| crystal | symmetry | case | theory | remark | result |
|---|---|---|---|---|---|
| 4H-silicon carbide | #186 | pair made of Al replacing Si and a missing C atom, on the hexagonal site of C and the quasi-cubic site of Si, net spin 0 μB at charge +1 and 1 μB at charge 0, in a metastable form at charge +1 | DD-r²SCAN | - | mass-weighted lattice relaxation ΔQ between the +1 and 0 charge states 1.32 amu^½ Å; maximum atomic displacement between charge states +1 and 0 0.12 angstrom |
| β-Si3N4 | P63/m | vacancy of N next to interstitial H, on the N site with 3 Si neighbours at a mean 1.74 Å, net spin 1 μB at charge -1 and 0 μB at charge -2, in a metastable form at charge -1 | HISS | one charge is never the lowest (negative U) | mass-weighted lattice relaxation ΔQ between the -1 and -2 charge states 1.78 amu^½ Å; maximum atomic displacement between charge states -1 and -2 0.26 angstrom |
| Ga_Si substitutional defect near the SiO2/Al0.25Ga0.75N interface, polar-face model | - | 1.8 Å into the amorphous SiO2 from interface 1, the metal face, (0001), of Al0.25Ga0.75N against SiO2, at a site bonded to 4 O | HSE06 | one site in one model; involves a charge at which the stack's own anions bond to each other; this method missed its lab check; includes rebonding | 1D configuration coordinate offset ΔQ, charge states +1/0 5.0 amu^½ Å |
| zinc-blende ZnS | F-43m | Ag on Zn's site, net spin 2 μB at charge +1 and 1 μB at charge 0 | r2SCAN | one charge would lose its carrier to a band; depends on the cell's size | mass-weighted lattice relaxation ΔQ between the +1 and 0 charge states 1.48 amu^½ Å; maximum atomic displacement between charge states +1 and 0 0.06 angstrom |
| α-quartz silica | #154 | pair made of S replacing O and H in an interstitial position, net spin 1 μB at charge 0 and 0 μB at charge -1, in a metastable form at charge 0 | DD-r²SCAN | one charge is never the lowest (negative U) | mass-weighted lattice relaxation ΔQ between the 0 and -1 charge states 6.28 amu^½ Å; maximum atomic displacement between charge states 0 and -1 0.61 angstrom |
| alpha-quartz GeO2 | P3121 | N on O's site, net spin 2 μB at charge +1 and 1 μB at charge 0 | HISS | the same atoms are lower as another defect | mass-weighted lattice relaxation ΔQ between the +1 and 0 charge states 4.09 amu^½ Å; maximum atomic displacement between charge states +1 and 0 0.39 angstrom |
| aluminum nitride | - | pair made of B replacing Al and a missing N atom, net spin 1 μB at charge +2 and 0 μB at charge +1 | r2SCAN | - | mass-weighted lattice relaxation ΔQ between the +2 and +1 charge states 2.27 amu^½ Å; maximum atomic displacement between charge states +2 and +1 0.32 angstrom |
| α-aluminum oxide | #167 | Si replacing Al, net spin 1 μB at charge -2 and 0 μB at charge -3 | DD-r²SCAN | - | mass-weighted lattice relaxation ΔQ between the -2 and -3 charge states 5.45 amu^½ Å; maximum atomic displacement between charge states -2 and -3 0.79 angstrom |
| monoclinic hafnia | #14 | pair made of Nb replacing Hf and Si replacing Hf, net spin 1 μB at charge +2 and 0 μB at charge +1 | DD-r²SCAN | the same atoms are lower as another defect | mass-weighted lattice relaxation ΔQ between the +2 and +1 charge states 3.25 amu^½ Å; maximum atomic displacement between charge states +2 and +1 0.23 angstrom |
| oxygen vacancy near the GeO2/Ge(111) interface | - | 3.6 Å into the amorphous GeO2 from interface 1, at a site bonded to 2 Ge | HSE06 | one site in one model; one charge is only metastable; this method missed its lab check; includes rebonding | 1D configuration coordinate offset ΔQ, charge states 0/-2 18.0 amu^½ Å |
| silicon | - | pair made of a substitutional Sn atom and Ni in an interstitial position, net spin 1 μB at charge +1 and 0 μB at charge 0 | r2SCAN | the pair isn't bound at some charges; one charge would lose its carrier to a band; depends on the cell's size | mass-weighted lattice relaxation ΔQ between the +1 and 0 charge states 1.52 amu^½ Å; maximum atomic displacement between charge states +1 and 0 0.17 angstrom |
| hexagonal lanthana | #164 | C replacing O, net spin 0 μB at charge +6 and 1 μB at charge +5, in a metastable form at charge +6 | DD-r²SCAN | one charge is never the lowest (negative U); an unsure charge correction | mass-weighted lattice relaxation ΔQ between the +6 and +5 charge states 3.15 amu^½ Å; maximum atomic displacement between charge states +6 and +5 0.38 angstrom |